Simulation summary

With HSEsol, we obtain for Zn2TiSi [No. 123] (-1% biaxial strain parallel to (001)) a volume of 13.6 A^3/atom.
Calculations on RuB [No. 187] (+2% biaxial strain parallel to (10-10)) with SG4 yield a theoretical VBM–CBM gap of 0.00 eV.
Calculations on Cu2TaMg [No. 123] with LAK yield a formation energy from the elements of 0.07 eV atom⁻¹.
With hybrid DFT (HSE06), we obtain for In2Ni3Se2 [No. 166] a mean density of states in a window of roughly ±0.2 eV centred on EF of 0.246 states/eV per atom.
Calculations on NaInO2 [R-3m] with PET-OMAD-S (machine-learned potential) yield a volume of 12.5 A^3/atom.
Calculations on CuHg2GaTe4 [Cm] with DFT (r2SCAN) yield a formation energy from the elements of -0.23 eV atom⁻¹.
With r²SCAN+rVV10, we obtain for TiCoAgCu [P4mm] (at 8 GPa) a mean density of states in a window of roughly ±0.2 eV centred on EF of 0.858 states/eV per atom and a mean carrier speed at the Fermi energy of 2.282 10⁵ m/s.
Calculations on Ba3Sc2Cu2O5S2 [I4/mmm] (-2.25% uniaxial strain along [001]) with MACE-MPA-0 (machine-learned potential) yield an energy relative to the unstrained structure of 1.872 meV per atom and a uniaxial normal stress (compression negative) of -1.559 GPa.